When AuCs$_2$Sb (space group Cmcm, no. 63) is calculated with TPSSh, the computed width of the largest electronic gap close to E$_F$ is 1.771 eV and the computed energy gap between occupied and unoccupied states is 1.771 eV.
When a (110) slab of Au$_3$InSb$_2$ (space group I4/mmm, no. 139) (5.6 Å thin film) is calculated with HSE (remark: doubtful: it includes the strain energy of another functional's geometry), the surface energy is 0.4 J/m2.
We ran r²SCAN on InGaAl3Sb5 (space group Imm2) and found that its orientationally averaged effective hole mass (harmonic average) is 0.150 m_0.
When a neutral Zn$_{Si}$ center in AlCaSiZn$_2$ (space group I-4m2, no. 119) (supercell size: 25 atoms) is calculated with r²SCAN, the mean radial displacement of the defect's first coordination shell (positive outward) is -0.013 Å and the max. displacement of host atoms is 0.067 Å.
When a (110) slab of RhSbTh (space group F-43m, no. 216) (4.7 Å thin film) is calculated with HSE, the computed minimum direct band gap is 1.135 eV.
We ran DFT-LDA on N$_4$NbTaZn (space group Imma, no. 74) (remark: doubtful: it includes the strain energy of another functional's geometry) and found that its mixing energy relative to ZnTa$_2$N$_4$ and ZnNb$_2$N$_4$ in the Fd-3m structure is 0.638 meV atom⁻¹.
We ran MACE-MPA-0 (machine-learned potential) on Nb substituting for Te in Ag2TeSe4 (space group Pbam) (1 in 4) and found that its substitution energy is -2.1 eV.
When AgPd$_3$ (space group P6$_3$/mmc, no. 194) is calculated with r2SCAN+rVV10, the mean density of states in a window of roughly ±0.2 eV centred on E$_F$ is 1.140 states/eV per atom.
When Ga substituting for Al in Nb5Al (space group C2/m) (1 in 4) is calculated with r²SCAN, the mean density of states in a window of roughly ±0.4 eV centred on E$_F$ is 0.889 states/eV per atom.
When a Ni$_{Ta}$ center in Si$_2$Ta (space group P3$_2$12, no. 153) (sublattice concentration 1/9) is calculated with r²SCAN (remark: doubtful: the result may have an error that comes from the set-up or the analysis), the ⟨d$_{NN}$⟩ (dopant site, 10-fold coordination) is 2.649 Å.
We ran r2SCAN+SOC on AlCuPt$_2$ (space group Pmmm, no. 47) and found that its average volume per atom is 14 Å3/atom.
When CGeTi$_3$ (space group Cmcm, no. 63) is calculated with r2SCAN+SOC, the average volume per atom is 14 Å3/atom.
We ran r2SCAN+rVV10 on a neutral Pd$_{Nb}$ center in Cr$_2$NbPd$_9$ (space group P4/mmm, no. 123) (supercell size: 48 atoms) and found that its mean density of states in a window of roughly ±0.4 eV centred on E$_F$ is 0.966 states/eV per atom, its spin polarization around the Fermi energy is 37.27 %, its cell spin magnetic moment is 25.38 Bohr magnetons and its largest atomic spin magnetic moment is 3.496 Bohr magnetons.
When a (100) slab of K$_2$PdS$_2$ (space group Pbam, no. 55) (6.8 Å thin film) is calculated with HSE, the E$_{vac}$ − E$_{CBM}$ is 1.1 eV.
We ran r²SCAN on the (100) surface of Ta2NbAl2 (space group P4/mbm) (13.9 Å film) and found that its ⟨d$_{NN}$⟩ is 2.606 Å, its z$_{max}$ − z$_{min}$ of the slab's atomic positions is 12.65 Å and its separation of the closest pair of atoms is 2.496 Å.
When BaGe$_2$RhSn (space group Fmm2, no. 42) is calculated with WC, the average volume per atom is 23 Å3/atom.
We ran GGA-PBEsol on AsHf$_2$Mg$_2$Sb (space group Cmcm, no. 63) and found that its heat of formation is -0.5 eV per atom.
When a 2D sheet of Hf$_3$S$_6$Se$_2$Ti (space group Cm, no. 8) (layer number N = 1) is calculated with HSE06+D3, the computed band gap E$_g$ is 1.3 eV.
We ran r2SCAN+D3(BJ) on a (100) slab of HfOTi$_2$ (space group Cmmm, no. 65) (4.6 Å thin film) and found that its work function Φ is 3.9 eV.
When a neutral v$_{V}$ center (site 1 of 5) in IrMoV$_{14}$ (space group P4/mmm, no. 123) (vs. pure elements, 32 atoms/cell) is calculated with r²SCAN, the E$_{form}$ is 3.2 eV.
When a (100) slab of O$_4$RuW (space group Cmmm, no. 65) (10.2 Å thin film) is calculated with r2SCAN+rVV10, the work function Φ is 5.8 eV.
We ran HISS on a Nb$_{Mo}$ center in a sheet of F$_6$MoZn (sublattice concentration 1/4) and found that its computed width of the largest electronic gap close to E$_F$ is 1.931 eV, its computed energy gap between occupied and unoccupied states is 0.035 eV, its cell spin magnetic moment is 7 Bohr magnetons and its largest atomic spin magnetic moment is 1.681 Bohr magnetons.
We ran r²SCAN on Au$_4$CaPd$_2$ (space group I4/mmm, no. 139) and found that its C33 is 201.1 GPa, its C44 is 27.77 GPa, its Poisson's ratio ν$_H$ in the Hill approximation is 0.371, its longitudinal acoustic velocity (polycrystalline average) is 3.585 km/s, its speed of sound (shear waves, polycrystal) is 1.624 km/s and its θ$_D$^el is 206.0 K.
When Sr4Pb4S4Te3Se (space group R3m) is calculated with HSE, the average volume per atom is 31 Å3/atom.